First-principles data

formula  system  theory  remark  ⁶⁷Zn quadrupolar coupling constant C_Q [MHz]
InGaZnO<sub>4</sub> (amorphous, low density, 5.53 g/cm³)  Zn atom (bonded to 4 O at 1.89 to 2.06 Å), defect-free, melt-quenched sample 1  r2SCAN with semicore states  such values missed their lab check; a learned potential made the glass  -23.6